DFT results

compound	system	functional	restoring force F acting on the recoiling Sb atom at 15.53 fs [eV/Å]	restoring force F acting on the recoiling Sb atom at 32.18 fs [eV/Å]	restoring force F acting on the recoiling Sb atom at 47.83 fs [eV/Å]	restoring force F acting on the recoiling Sb atom at 69.57 fs [eV/Å]	restoring force F acting on the recoiling Sb atom at 95.33 fs [eV/Å]	restoring force F acting on the recoiling Sb atom at 125.38 fs [eV/Å]
bare GaSb(110)	recoil ejection of Sb from the surface, kick along the outward normal to the Sb atom, which has 3 Sb-Ga bonds to the surface and is outermost, 1.58 nm² cell at 0 K, one trajectory after a recoil of 7.927 eV	r2SCAN molecular dynamics	2.28	3.09	3.10	2.28	1.77	1.06